Calculations on Ca<sub>8</sub>Zn<sub>3</sub>Ag [P422] with r²SCAN (remark: doubtful: the k-mesh, or the interpolation on it, may be too coarse) yield a Γ-point frequency of the computational cell's topmost phonon branch of 178.2 cm-1. Calculations on CsPbSb [P3m1] with r²SCAN yield a Γ-point frequency of the computational cell's topmost phonon branch of 135.3 cm-1. With vdW-DF-C09, we obtain for Ca<sub>3</sub>SeSiC<sub>2</sub> [Cmmm] a Γ-point frequency of the computational cell's topmost phonon branch of 1087 cm-1. With MACE-MPA-0 (machine-learned potential), we obtain for Na<sub>5</sub>LiO<sub>6</sub> [Cm] a Γ-point frequency of the computational cell's topmost phonon branch of 851.3 cm-1.